formula & space group & functional & remark & computed smallest direct band-gap energy E_g,dir [eV] \\
\hline
O₇Pr₂Sn₂ & Fd3̄m & HSE06 & 4f levels left out & 4.46 \\